Compound & System & Method & Remark & Result \\
\hline
low-density non-crystalline InGaZnO₄ (mass density 4.75 g/cm³) & nearest metal to an H on metal at an O vacancy holding one H (charge -1; with two electrons trapped on metals) & LAK ΔSCF on r²SCAN geometries & not checked against measurements; a learned potential made the glass; most sites may ionize in a larger cell; some sites include a lasting rearrangement of the glass; most sites are probably less stable than at charge +1 & site-to-site variation (1σ) in the Ga 2p core-level shift across the 16 sites where the atom in question is Ga 0.27 eV \\
isolated Zr⁰–Nb⁰ atom pair & lowest state found, impact parameter b = 0, vs. E_cm & scalar-relativistic LDA & not checked against measurements & internuclear separation at closest approach for E = 1000 eV 0.655 Å; internuclear separation at closest approach for E = 3000 eV 0.4675 Å \\
the reaction HCOOH* → HCOO* + H* on Rh(111) precovered with 6.0 CO per nm² & 1.01 nm² cell & harmonic transition-state theory on RPBE//rev-vdW-DF2 & any barrier to entering the layer is left out & log10(reaction probability per collision from the gas) at 300 °C, site blocking by the layer ignored -7.8 \\
C15b Laves phase Cu₄MgSn & geometry optimized at the r²SCAN level & LAK & - & average Fermi velocity 8.53 ×10⁵ m/s \\